Simulation summary

At the r2SCAN+rVV10 level, the etch step *InCl + Cl2(g) → *InCl-Cl + Cl (on 1 P), where Cl is shared with In (Cl2 splitting its Cl-Cl bond; once the site has reacted with 1 Cl2) on bare InP(110) (1.47 nm² cell) (remark: the saddle covers only a later part of the step) shows a ZPE correction to Ea, referenced to the start of the path of -0.01 eV and a ΔZPE‡ (separated reactants → TS) of 0.02 eV.

At the r2SCAN+rVV10 level, the reaction C5H5* → C5H4* + H* (ligand's decomposition on a metal; following CpH → C5H5* + H) on adsorbate-free Pt(111) (1.07 nm² supercell) (remark: its electronic state is in doubt) shows a ΔZPE‡ of -0.16 eV and a zero-point correction to ΔE_rxn of -0.19 eV.

At the r2SCAN+rVV10 level, the reaction NH2* + H* → NH* + H2(g) (elimination from an adsorbed fragment; the group's H leaves with the other site's H, and its N atom bonds to that site) at two bonded surface atoms (In-NH2 and N-H) on otherwise clean InN(10-10) (1.61 nm² cell) (remark: the surface rearranged as it relaxed) shows a ΔZPE‡ of -0.23 eV and a ZPE correction to the reaction energy, with separated products as the final state of -0.34 eV.

At the r2SCAN+rVV10 level, the reaction O-VO(OiPr)2* → O-VHO(OiPr)* + Me2C=O (β-hydride elimination; following O-H* + VO(OiPr)3 → O-VO(OiPr)2* + iPrOH; the grafted V is bonded to one O of the surface) on hydroxylated (101) surface of α-cristobalite SiO2, 4.9 OH nm⁻², all single silanols (1.63 nm² supercell) shows a ΔZPE‡ of -0.16 eV and a ZPE correction to the reaction energy, with separated products as the final state of -0.22 eV.

According to r2SCAN+rVV10, the etch step *AsH2 + *AsH → *As + AsH3(g) (AsH3 forming from AsH2 and a neighbouring AsH; once the site has reacted with 3 HF) on pristine GaAs(110) (cell area 1.35 nm²) (remark: the initial surface may have a lower form; the reference surface relaxed to a lower form; the saddle covers only a later part of the step) has a zero-point energy correction to the activation energy of -0.10 eV.

According to r2SCAN+rVV10, the etch step *NH2 + *NH → *N + NH3(g) (NH3 forming from NH2 and a neighbouring NH; once the site has reacted with 3 HCl) on pristine β-Mo2N(001) (1.44 nm² supercell) (remark: r2SCAN+rVV10's magnetism here may be an artefact; the initial surface may have a lower form; the surface is metastable, as it has a lower form) has a zero-point energy correction to the barrier height of -0.15 eV and a ZPE correction to ΔEr to the separated products of -0.08 eV.

According to r2SCAN+rVV10, the reaction GaCH3(g) + H* → GaH(CH3)* (insertion in a surface bond) at a surface Ge atom on H-covered Ge(001)-2×1 (2.56 nm² cell) has a difference in zero-point energy between the transition state and the adsorbed state of -0.03 eV, a difference in zero-point energy between the transition state and the separated reactants of 0.01 eV, a ZPE shift of the initial-state adsorption energy (before reaction) of 0.04 eV and a zero-point energy correction to the reaction energy from the separated reactants to the product of 0.06 eV.

At the r2SCAN+rVV10 level, the ligand transfer F* + SiHCl3 → Cl* + SiHFCl2, which hands Cl to a top La atom (originally bonded to 9 F) on (0001) LaF3 surface (1.33 nm² supercell) (remark: other bonds change too) shows a ZPVE correction to the activation barrier from the adsorbed state of -0.02 eV, a ΔZPE‡ (separated reactants → TS) of 0.03 eV, a zero-point energy change upon adsorption prior to reaction of 0.05 eV and a change in zero-point energy from the separated reactants to the separated products of 0.02 eV.